Computed values

compound	system	method	remark	mean bond distance of the stretching bonds [Å]
α-cristobalite SiO2(101) slab bearing 4.9 single silanols (≡Si-OH) per square nanometer of surface	band of the Si-O stretch of O bonded to Hf and Si (mixed with the Hf-O stretch of O bonded to Hf and Si; one mode per cell) at the reacting site after the step O-Hf(OMe)3* + H2O → O-Hf(OH)(OMe)2* + MeOH (earlier: Hf(OMe)4 monomer binds at O-H and loses OMe as MeOH), 1.6 nm² cell	rev-vdW-DF2	the product may have lower forms	1.617